Simulation summary

Compound & Space group & Case & Method & Remark & Result & experimental value \\
\hline
Cu2HgS2 & P-4m2 & - & r²SCAN & - & net magnetic moment μ 0.0 μB per atom & - \\
GaPO4 with the CAN topology at 333 K and 8 bar & - & - & PBE-D3(BJ) & - & ΔE vs. quartz 10.3 kJ/mol per T & - \\
Br|Si2Ge1|H at +0.4% strain with 12×10¹² electrons per cm² & - & - & our DFT code (LDA, charged gate) & - & Stark shift of E_g -65 meV; capacitance-equivalent oxide thickness 1.43 nm & - \\
trigonal Sn2GeS6(0001) surface & P-31m & - & r2SCAN+rVV10 & - & semilocal ionisation potential IP = E_vac − E_V 6.93 eV; semilocal electron affinity χ = E_vac − E_C 5.41 eV & - \\
monoclinic ThCu5Sb & P2_1/m & - & r²SCAN & - & enthalpy of formation -0.2 eV per atom & - \\
Ge:Ga ([Ga] = 10^19.9 cm⁻³) grown at 575 °C & - & - & our DFT code (r2SCAN) & in holes, at the solubility limit & log10 of the doping limit in cm⁻³ 20.73 & - \\
GaN: GaN with 2 N added, in charge state +1, structure cc2645 & - & - & our DFT code (PBEsol) & - & energy difference ΔE with respect to the starting configuration 0.35 eV & - \\
hexagonal ScCo6P4 & P-6m2 & - & r²SCAN & - & net magnetic moment μ 0.0 μB per atom & - \\
orthorhombic TbNi2B5C & Imm2 & - & r²SCAN & - & density 7.09 g/cc; N(E_F) 0.182 per eV per atom & - \\
monoclinic Ga2S3 & Cc & - & r²SCAN & - & density 3.56 g/cc; crystal binding energy relative to isolated atoms 3.72 eV per atom & density = 3.7 g/cm³ (monoclinic, 298 K), cohesive energy = 3.92 eV per atom (heats of formation) \\
orthorhombic chromium oxybromide (CrOBr) & Pmmn & - & r2SCAN+rVV10 & the magnetic order is undecided & net magnetic moment μ 1.0 μB per atom & - \\
hexagonal LaAuSi(10-11) surface & P-6m2 & - & r2SCAN+rVV10 & - & surface energy per unit area 1.2 J m-2 & - \\
monoclinic HfZrO2 & Cm & - & r²SCAN & - & B_0 216 GPa & - \\
SiO2: α-quartz with 1 Ge and 3 O added, and 1 Si removed, structure 4f8055 & - & - & our DFT code (PBEsol) & - & energy difference ΔE with respect to the starting configuration -0.16 eV & - \\
rhombohedral LuSI & R-3m & - & r2SCAN+rVV10 & - & net magnetic moment μ 0.0 μB per atom & - \\
Cu: the Cu(111) surface with 2 C and 3 O added, structure 95de7a & - & - & r²SCAN & - & energy difference ΔE with respect to the starting configuration -0.97 eV & - \\
tetragonal Lu2MgNiCd & P4mm & - & r²SCAN & - & enthalpy of formation -0.3 eV per atom & - \\
hexagonal BaLa2Au3Si3(0001) surface & P-6m2 & - & GGA-PBE & - & surface energy per unit area 0.8 J m-2 & - \\
HfO2 with a four-coordinated vacancy next to tin under Δμ(O) = −3 eV conditions & - & - & our DFT code (r2SCAN, Freysoldt) & - & thermodynamic trap depth for the first electron 2.25 eV; vertical excitation energy of the first trapped electron to the conduction band edge 3.83 eV; correlation energy (U) -0.518 eV & - \\
orthorhombic zirconium digermanide (ZrGe2) & Cmcm & - & BEEF-vdW & - & net magnetic moment μ 0.0 μB per atom & - \\
2H-Al2GaInN4 voltage-blocking layer 7 µm thick with 1e16 cm-3 doping & - & - & Quantum ESPRESSO (PBE) & - & voltage at breakdown 1550 V; common logarithm of the tunnelling current at the onset of breakdown 4.15 A/cm²; field at which an electron creates 10⁴ electron–hole pairs per centimetre travelled 3.15 MV/cm; hole ionisation threshold energy 2.67 eV & - \\
hexagonal Ti3Nb2Sn3 & P6_3/mcm & - & r²SCAN & - & density 7.22 g/cc; decomposition energy ΔE_d (compound minus competing phases) 64 meV atom⁻¹; crystal binding energy relative to isolated atoms 4.87 eV per atom; N(E_F) 0.75 per eV per atom & - \\
tetragonal TaAu2(001) surface & P4/nmm & - & r²SCAN & - & surface energy per unit area 0.8 J m-2 & - \\
rhombohedral NbReO6 & R3 & - & r2SCAN+rVV10 & - & average volume per atom 13 Å³ per atom & - \\
orthorhombic nickel monoboride (NiB) & Cmcm & (110)-oriented surface, spin polarization neglected & r²SCAN & - & surface energy per unit area 2.0 J m-2 & - \\
ZnTe, doped with 10^17.5 cm⁻³ As, grown at 320 °C with anion share 0 & - & - & HSE (33% exact exchange) defect energies in mass action & - & log10 of the free hole concentration p in cm⁻³ 17.41; log10 of the solubility limit in cm⁻³ 17.02; chemical potential excess over saturation 0.110 eV & - \\
rhombohedral bismuth iodide & - & - & r2SCAN+rVV10 & - & energy of exfoliation 11.8 meV/Å^2 & - \\
B2 LaAg(100) surface & - & - & GGA-PBE & - & surface energy per unit area 0.9 J m-2 & - \\
rhombohedral Sr2AgO2At & R-3m & - & r²SCAN & - & electronic contribution to the dielectric constant from r2SCAN 4.16 & - \\
α-ZrNCl & Pmmn & (001) surface & HSE06, with the vacuum from r2SCAN+rVV10 & - & HSE06 ionization potential of the most stable surface 7.11 eV; E_vac − E_C (HSE06) 4.17 eV & - \\
cubic Sr3B2N4 & Pm-3m & - & r²SCAN & - & average volume per atom 16 Å³ per atom & - \\
BaBeSe2 & C2/c & (22-1) surface & r2SCAN+rVV10 & - & surface energy per unit area 0.5 J m-2 & - \\